Formula  Space group  Functional  r2SCAN band gap with spin-orbit coupling [eV]
KTlSe  #11  r2SCAN + SOC  1.62
BiC<sub>3</sub>N<sub>3</sub>H<sub>6</sub>S<sub>6</sub>  #2  r2SCAN + SOC  2.21